Tetrakis(dimethylamido)hafnium adsorbed on a full inhibitor layer of imidazole (bound by imidazole + OH* → C3H3N2* + H2O; 3.3 per nm²), less one molecule per cell, on amorphous HfO2 surface bearing 6.7 OH groups per nm² (1.19 nm² surface unit cell) was studied in r2SCAN+rVV10 (remark: not checked against measurements; a better pose may have been missed; one patch of a glass that a learned potential made), where its molecular adsorption energy (negative if bound) equals -1.27 eV.